LAK + Boltzmann transport predicts that Si-terminated fluorite NiSi2(111) roughened by a half-monolayer strip of its own atoms between two straight steps (cut with its top layer 0.78 Å above the next (Ni) layer, steps about 13.2 Å apart, 100 Å² surface cell) (remark: the same calculation in r2SCAN missed its lab check on pure metals) has a diffuse scattering fraction 1 - p (0 for specular scattering) of 0.560, a one surface's contribution to (ρ − ρ_0)d in a thick film, averaged over all current directions of 17.55 μΩ cm nm, a thick-film resistivity increase times thickness per surface for current along [10-1], parallel to the steps of 14.36 μΩ cm nm and a thick-film resistivity increase times thickness per surface for current along [1-21], perpendicular to the steps of 20.74 μΩ cm nm.
LAK + Boltzmann transport gives CsCl-type RuAl(110) under a thin melt-quenched SiO2 layer deposited with about 4 extra O atoms per nm² (layer of 43 atoms per nm², mean of 2 samples, 101 Å² surface cell) (remark: the same calculation in r2SCAN missed its lab check on pure metals; a learned potential made the layer) a diffuse scattering fraction 1 - p (0 for specular scattering) of 0.728, a one surface's contribution to (ρ − ρ_0)d in a thick film, averaged over all current directions of 7.97 μΩ cm nm, a dρ/d(1/t) per surface in the thick-film limit, J ∥ [001] of 3.91 μΩ cm nm and a dρ/d(1/t) per surface in the thick-film limit, J ∥ [1-10] of 12.04 μΩ cm nm.